Al3GaPBi2Sb in Cm, #8 | HSE06 hybrid DFT (remark: doubtful: it includes the strain energy of another functional's geometry) | energy of mixing from Ga4PBi2Sb and Al4PBi2Sb in the I-42m structure 1.822 meV/atom
AlGa3PBi2Sb in Cm, #8 | PBEsol+D3 (remark: doubtful: it includes the strain energy of another functional's geometry) | energy of mixing from Ga4PBi2Sb and Al4PBi2Sb in the I-42m structure 2.853 meV/atom